- SrAuIn2Ge (space group I4mm): PBEsol near-Fermi-level density of states (DOS, window half-width ≈ 0.2 eV) 0.261 states/eV per atom
- MnCu4ZnAlGa (space group P4/mmm), constrained to the MnCu4ZnInGa lattice: r²SCAN net spin moment 0.5 Bohr magnetons per atom
- CaMnCl6 (space group R-3): PBEsol (remark: without LO-TO splitting) highest optical phonon frequency at Γ 321 cm⁻¹
- Lu4FeMg3 (space group P4/mmm): r2SCAN+rVV10 calculated bandgap 0.0 eV
- Sn2SeTe (space group Cm), constrained to the Pb2SeTe lattice: rev-vdW-DF2 strong-absorption edge at α = 10 × 10⁴ cm⁻¹ 1.060 eV, R at 589 nm 56.76 %, index of refraction n for 589 nm light 4.337, k (589 nm) 3.411, index of refraction n for 193 nm light 0.883, k (193 nm) 1.673
- Cu2InGaSe4 (space group I-4): PBEsol G_Hill 10.57 GPa, E_Hill 27.76 GPa, elastic stiffness constant C11 44.10 GPa, elastic stiffness constant C12 35.22 GPa, elastic stiffness constant C13 11.68 GPa
- MgCoIrSn (space group F-43m), -3% biaxial strain in the (110) plane: PBEsol near-Fermi-level density of states (DOS, window half-width ≈ 0.2 eV) 0.440 states/eV per atom, mean Fermi speed 3.971 10⁵ m/s, spin polarization P close to the Fermi level 33.28 %, largest local magnetic moment (spin contribution) 0.313 Bohr magnetons, energy difference ΔE with respect to the unstrained lattice 27.49 meV per atom, avg. in-plane stress (+ = tension) -10.71 GPa
- CS2 (space group Cmce): HSE06+D3 average volume per atom 30 A^3/atom
- Ti4Pd3Pt (space group Fmm2): SOGGA average volume per atom 15 A^3/atom
- Cu2In (space group I4/mmm): MACE-MPA-0 (machine-learned potential) average volume per atom 15 A^3/atom
- Nb7Si (space group I4/mmm): AM05 near-Fermi-level density of states (DOS, window half-width ≈ 0.2 eV) 1.050 states/eV per atom
- HgSiSe (space group P3m1): PBEsol formation energy 0.0 eV per atom
- ZrCoGe2 (space group P4/nmm): r²SCAN incompressibility 138 GPa
- Ge3S5Te (space group P3m1), constrained to the Hf3S5Te lattice: rev-vdW-DF2 calculated bandgap 0.0 eV
- TlPbI3 (space group Pnma): PET-MAD-S 1.6 (machine-learned potential) G_Hill 7.05 GPa, E_Hill 18.40 GPa, ν_VRH 0.305, speed of sound (longitudinal, polycrystalline) 1.996 km s⁻¹, isotropic aggregate VS 1.057 km s⁻¹, θD^el 101.5 K
- InGa3AsSb3 (space group P3m1): r2SCAN-L average volume per atom 29 A^3/atom